{"formula": "Sb4S3SeTe2", "case": "2D sheet, ΔL/L_0 = +2.4% along the in-plane direction orthogonal to a shortest lattice vector, other dimensions clamped", "xc": "PBEsol", "remark": "doubtful", "electron affinity (EA) [eV]": 4.73}
{"formula": "MoS2", "case": "sheet, +0.8% uniaxial strain in its plane, at right angles to a shortest lattice vector", "xc": "LDA", "electron affinity (EA) [eV]": 4.28}
{"formula": "tungsten disulfide (WS2)", "case": "2D sheet, biaxially strained in plane by +1.5%", "xc": "LDA", "electron affinity (EA) [eV]": 4.24}
{"formula": "Sn3ZnO4", "case": "2D sheet, biaxially strained in plane by +4.5%", "xc": "PBEsol", "remark": "doubtful", "electron affinity (EA) [eV]": 2.82}
{"formula": "In4Ga2Se5S", "case": "2D sheet", "xc": "PBE+D3", "remark": "doubtful", "electron affinity (EA) [eV]": 3.98}
{"formula": "O3Br", "case": "2D sheet", "xc": "PBEsol", "electron affinity (EA) [eV]": 7.19}
{"formula": "MgPbO2", "case": "sheet, +3% biaxial strain in its plane", "xc": "PBEsol", "remark": "doubtful", "electron affinity (EA) [eV]": 2.09}
{"formula": "Pb2SSe", "case": "2D sheet, biaxially strained in plane by +0.5%", "xc": "PBEsol", "remark": "doubtful", "electron affinity (EA) [eV]": 3.12}
{"formula": "GaSbSe2Te", "case": "2D sheet, biaxially strained in plane by +1.5%", "xc": "rSCAN", "remark": "doubtful", "electron affinity (EA) [eV]": 5.34}
{"formula": "SnSb2Te4", "case": "2D sheet", "xc": "LDA", "electron affinity (EA) [eV]": 4.44}
{"formula": "Sb2O2ClBr", "case": "2D sheet", "xc": "HSE06@PBE", "electron affinity (EA) [eV]": 4.46}
{"formula": "SnCrTe3", "case": "2D sheet", "xc": "HSE06", "remark": "doubtful: the step to a band edge, which was taken from another method's bands, may not hold here", "electron affinity (EA) [eV]": 4.36}
{"formula": "hafnium diselenide (HfSe2)", "case": "2D sheet", "xc": "RPBE+SOC", "electron affinity (EA) [eV]": 4.82}
{"formula": "BiSbSe2Te", "case": "2D sheet", "xc": "PBEsol", "electron affinity (EA) [eV]": 4.94}
{"formula": "vanadium pentoxide (V2O5)", "case": "2D sheet, biaxially strained in plane by +0.75%", "xc": "PBE", "electron affinity (EA) [eV]": 7.19}
{"formula": "Mo2S3Se", "case": "2D sheet, biaxially strained in plane by -1%", "xc": "HSE06@PBE", "remark": "doubtful", "electron affinity (EA) [eV]": 3.33}
{"formula": "GaSbSe3", "case": "sheet", "xc": "r2SCAN+SOC", "remark": "doubtful", "electron affinity (EA) [eV]": 4.45}
{"formula": "HfZrSnSe6", "case": "2D sheet, biaxially strained in plane by +1.5%", "xc": "PBEsol", "electron affinity (EA) [eV]": 5.40}
{"formula": "ScSbSe2Te", "case": "2D sheet, biaxially strained in plane by +2%", "xc": "HSE06", "remark": "doubtful", "electron affinity (EA) [eV]": 4.06}
{"formula": "Ga2TeSe", "case": "2D sheet, biaxially strained in plane by +3%", "xc": "HSE06", "remark": "doubtful", "electron affinity (EA) [eV]": 4.25}
{"formula": "GeSb2Se4", "case": "2D sheet", "xc": "revPBE", "remark": "doubtful", "electron affinity (EA) [eV]": 5.56}
{"formula": "SrBi2Se4", "case": "2D sheet", "xc": "revPBE+D3", "electron affinity (EA) [eV]": 4.83}
{"formula": "HfSnS2Se2", "case": "2D sheet", "xc": "HSE06", "remark": "doubtful", "electron affinity (EA) [eV]": 6.09}
{"formula": "BN", "case": "sheet", "xc": "HSEsol", "electron affinity (EA) [eV]": 0.92}